DFT results

Ca2MgIr2 (P4/mbm)
functional: DFT (r2SCAN)
bulk modulus K: 74 GPa

La₂RuRhGe₂ (P-4m2)
functional: DFT (PBEsol)
bulk modulus K: 80 GPa

Sr₃MgAu₅ (Pmmn)
functional: DFT (r2SCAN)
bulk modulus K: 55 GPa

CoNi₂OsRh₂IrPt₃ (P4mm)
functional: DFT (r2SCAN)
bulk modulus K: 264 GPa

HfPO₃N (P4₁)
functional: DFT (r2SCAN)
bulk modulus K: 228 GPa

Y2Al2C3 (R-3m)
functional: DFT (r2SCAN)
bulk modulus K: 139 GPa

K₃CuS₂ (I4₁32)
functional: DFT (r2SCAN)
bulk modulus K: 17 GPa

Au₃Al₈ (Cmmm)
functional: DFT (r2SCAN)
bulk modulus K: 107 GPa

CaMg₂Se₃ (P-3m1)
functional: r2SCAN+rVV10
bulk modulus K: 63 GPa

Sc₃TiC₂ (Pmma)
functional: DFT (r2SCAN)
bulk modulus K: 99 GPa

Fe₄Co₅ (I4/mmm)
functional: DFT (r2SCAN)
bulk modulus K: 196 GPa

GdAg₈Ga₇O₈S₈ (P1)
functional: DFT (r2SCAN)
bulk modulus K: 51 GPa

AgHgRu₂O₇ (Imma)
functional: DFT (r2SCAN)
bulk modulus K: 177 GPa

AgTaO3 (R-3c)
functional: r2SCAN+U
bulk modulus K: 194 GPa

nickel orthotitanate (Fd-3m)
functional: r2SCAN+U+rVV10
bulk modulus K: 201 GPa

LiCaLu31O46 (P1)
functional: DFT (r2SCAN)
bulk modulus K: 151 GPa

LuPaO₄ (P4/mmm)
functional: DFT (r2SCAN)
bulk modulus K: 218 GPa

Ba₂CeN₂ (R-3m)
functional: r2SCAN+U
bulk modulus K: 29 GPa

(N₂O)(CF₄)₂(PF₅)₅ (R3m)
functional: r2SCAN+rVV10
bulk modulus K: 11 GPa

Hf3Ti3N5 (Cm)
functional: DFT (r2SCAN)
bulk modulus K: 239 GPa

ordered Ga₀.₃₇₅Al₀.₆₂₅Sb (P-4)
functional: r2SCAN+rVV10
bulk modulus K: 57 GPa

Ta₂Co₃IrGa₂ (P-4m2)
functional: DFT (r2SCAN)
bulk modulus K: 225 GPa

ordered Ga₀.₂₅Al₀.₇₅Sb (P-43m)
functional: r2SCAN+rVV10
bulk modulus K: 57 GPa

Sr4IrO6 (R-3c)
functional: r2SCAN+rVV10
bulk modulus K: 111 GPa